Computed values

monoclinic RbAgZrSe₂S in #11; r²SCAN+rVV10; formation energy: -1.34 eV per atom
orthorhombic La₃TiN₄ in #31; r2SCAN meta-GGA; formation energy: -1.54 eV per atom
tetragonal AuSb₂O₆ in #136; r2SCAN meta-GGA; formation energy: -1.02 eV per atom
CuFeIrO6 in C2/c; r²SCAN+U; formation energy: -0.88 eV per atom
ScHf7Zr2 in Cmmm; r2SCAN meta-GGA; formation energy: 0.06 eV per atom
Rb2KScBr6 in P21/c; r²SCAN+rVV10; formation energy: -2.01 eV per atom
Sc3ZrAl8 in R3m; r2SCAN meta-GGA; formation energy: -0.55 eV per atom
trigonal Ba₃Ca₂Mg₂Au₄ in #164; r2SCAN meta-GGA; formation energy: -0.58 eV per atom
CaY2In2 in P4/mbm; r2SCAN meta-GGA; formation energy: -0.53 eV per atom
cubic MnGaCr₄S₈ in #216; r2SCAN meta-GGA; formation energy: -1.03 eV per atom
monoclinic Ag₅Si₂S₇ in #9; r2SCAN meta-GGA; formation energy: -0.40 eV per atom
monoclinic SrPdZrS₃ in #11; r2SCAN meta-GGA; formation energy: -1.73 eV per atom
hexagonal Sc₂Ru₃Ir in #194; r2SCAN meta-GGA; formation energy: -0.55 eV per atom
tetragonal SrPd₂Sn₂ in #129; r2SCAN meta-GGA; formation energy: -0.75 eV per atom
Sc3ZrIr4 in R-3m; r2SCAN meta-GGA; formation energy: -1.06 eV per atom
KBiTiO4 in P21/c; r2SCAN meta-GGA; formation energy: -2.34 eV per atom